DFT results

crystal	symmetry	system	lab value	functional	remark	result
RbLi2F3	Immm	(100) surface, 9.6 Å film	-	DFT-LDA	-	electron affinity 1.28 eV
K2Rb3AuO2Te	Pmm2	-	-	GGA-PBEsol	doubtful	hole mass (harmonic mean over directions) 1.835 m_e
In6GaB3P4As6	C2	-	-	MACE-MPA-0 (machine-learned potential)	-	energy of formation 0.01 eV/atom
pyrite-type PbO2	Pa-3	-	PbO2 (plattnerite, P42/mnm): formation enthalpy = -277.4 kJ/mol (298.15 K)	MS2	doubtful: it includes the strain energy of another functional's geometry	energy of formation -0.92 eV/atom